Calculated properties

r2SCAN on HSE06 geometries predicts that a Cr atom occupying a Ga lattice site in zinc-blende gallium phosphide [F-43m] (charge 0, spin 3/2, about C3v symmetry, nucleus: Cr with 4 P at 2.36 to 2.38 Å, part of the defect and with the most spin) (remark: not checked against measurements) has a C_Q(⁵³Cr) of 28.6 MHz.
LAK on r2SCAN geometries gives α-Ga2O3 (R-3c) with Ta on 6.25% of the Ga sites (2.6×10²¹ cm⁻³) (periodic array of neutral dopants, at the undoped r2SCAN lattice, no spin-orbit coupling) (remark: not checked against measurements; dopant states pin the Fermi level, so the carrier count is an estimate) a band velocity relative to the undoped band's (corrected for the array's band folding, conduction band, at the level that 0.5 electrons per dopant would reach) of 0.93, a spectral weight kept by the unfolded band (conduction band, at the level that 0.5 electrons per dopant would reach) of 91 %, a share of the band on Ta (conduction band, at the level that 0.5 electrons per dopant would reach) of 4.6 % and a share of the band on the replaced atom before doping (conduction band, at the level that 0.5 electrons per dopant would reach) of 3.3 %.
RPBE//r2SCAN+rVV10 gives the reaction Al(CO)2* + 3 F* → Al vacancy + AlF3(CO)2(g) at a top Al atom (originally bonded to 6 F) on α-AlF3(01-12) at its sixfold site (1.92 nm² cell) (remark: not checked against measurements; a state may be metastable) an E_des of the etch product of 0.19 eV.
r2SCAN+rVV10 gives isolated Sc atom on defective free-standing ML 1T-TiS2 (one V_S, upper S sublayer) (at the first-order saddle point of the penetration path) a Bader partial charge of scandium of 1.74 e.